Calculated properties

hybrid DFT (HSE06) predicts that an O vacancy in the interface region of SiO2 on relaxed Si0.5Ge0.5(001) (0.0 Å into the amorphous SiO2 from interface 1, at a site bonded to 2 Si) (remark: one site in one model; one charge is only metastable; this method missed its lab check) has a trap energy ET − EV for the 0/-2 transition, with respect to the a-SiO2 valence band of 6.56 eV, an EC − Et (0/-2, a-SiO2) of 0.92 eV, a -1/-2 trap level above the Si0.5Ge0.5 valence band edge of 1.18 eV, a CTL (-1/-2) depth below the Si0.5Ge0.5 CBM of -0.25 eV, a trap energy ET − EV for the -1/-2 transition, with respect to the a-SiO2 valence band of 5.46 eV and an EC − Et (-1/-2, a-SiO2) of 2.02 eV.

hybrid DFT (HSE06) predicts that a near-interface V_Ge at SiO2/relaxed Si0.25Ge0.75(001) (3.3 Å into the Si0.25Ge0.75 from interface 2, at a site bonded to 3 Ge + 1 Si) (remark: one site in one model; a nearby site is lower; a lower state of another sort isn't counted; this method missed its lab check) has a trap energy ET − EV for the -1/-2 transition, with respect to the a-SiO2 valence band of 5.01 eV and an EC − Et (-1/-2, a-SiO2) of 2.46 eV.

hybrid DFT (HSE06) predicts that a Si vacancy near the interface of SiO2 on the (1-100) face of 4H-SiC (0.2 Å into the 4H-SiC from interface 2, at a site bonded to 3 C + 1 O) (remark: one site in one model; the defect moves or rebonds away from this site; this method missed its lab check) has a trap energy ET − EV for the +1/0 transition, with respect to the a-SiO2 valence band of 4.23 eV, an EC − Et (+1/0, a-SiO2) of 3.24 eV, a 0/-2 trap level above the valence band edge of 4H-SiC of 2.30 eV, a 0/-2 ionization level below the CBM of 4H-SiC of 0.84 eV, a trap energy ET − EV for the 0/-2 transition, with respect to the a-SiO2 valence band of 4.80 eV and an EC − Et (0/-2, a-SiO2) of 2.67 eV.